{"formula": "MnRh2Si", "sg": "Fm-3m", "xc": "r2SCAN", "cell volume per atom [Å³ per atom]": 13.1}
{"formula": "Nb2W2TiC5", "sg": "P3m1", "xc": "r2SCAN", "cell volume per atom [Å³ per atom]": 10.9}
{"formula": "Ti2Mo2Se5Te3", "sg": "P3m1", "case": "+3% biaxial strain in the (0001) plane", "xc": "vdW-DF3-opt1", "cell volume per atom [Å³ per atom]": 23.6}
{"formula": "Cs2LiAlCl6", "sg": "Fm-3m", "case": "+1.5% biaxial strain in the (111) plane", "xc": "PET-OMAD-S+D3(BJ) (machine-learned potential)", "cell volume per atom [Å³ per atom]": 24.0}
{"formula": "Al4Ga4P3As4Sb", "sg": "Pm", "xc": "PET-OMat-S+D3(BJ) (machine-learned potential)", "cell volume per atom [Å³ per atom]": 22.5}
{"formula": "Ta2NbAsP2", "sg": "Amm2", "xc": "MACE-MPA-0 (machine-learned potential)", "cell volume per atom [Å³ per atom]": 16.1}
{"formula": "ScAlN2", "sg": "P-4m2", "case": "+1% biaxial strain in the (110) plane", "xc": "PET-MAD-S 1.6+D3(BJ) (machine-learned potential)", "cell volume per atom [Å³ per atom]": 12.3}
{"formula": "SrMg4Ge3", "sg": "P4/mmm", "xc": "r2SCAN", "cell volume per atom [Å³ per atom]": 22.5}